Simulation summary

According to r2SCAN with spin-orbit coupling, GaSeBr [No. 186] has a band gap with spin-orbit coupling in r2SCAN of 1.93 eV.
According to r2SCAN with spin-orbit coupling, MoTeSe [No. 187] has a band gap with spin-orbit coupling in r2SCAN of 0.53 eV.
According to r2SCAN with spin-orbit coupling, AgHg2GaTe4 [No. 31] has a band gap with spin-orbit coupling in r2SCAN of 0.16 eV.
According to r2SCAN with spin-orbit coupling, CsRb3NaH5 [No. 129] has a band gap with spin-orbit coupling in r2SCAN of 3.15 eV.
According to r2SCAN with spin-orbit coupling, Bi2InPSe3 [No. 156] has a band gap with spin-orbit coupling in r2SCAN of 0.51 eV.
At the r2SCAN with spin-orbit coupling level, CsSbSe2 [No. 166] shows a band gap with spin-orbit coupling in r2SCAN of 0.76 eV.
According to r2SCAN with spin-orbit coupling, CH3NH3SnI3 [R3m] has a band gap with spin-orbit coupling in r2SCAN of 0.24 eV.
According to r2SCAN with spin-orbit coupling, HgZnCl4 [P-42c] has a band gap with spin-orbit coupling in r2SCAN of 2.92 eV.
According to r2SCAN with spin-orbit coupling, InTeI [No. 59] has a band gap with spin-orbit coupling in r2SCAN of 0.41 eV.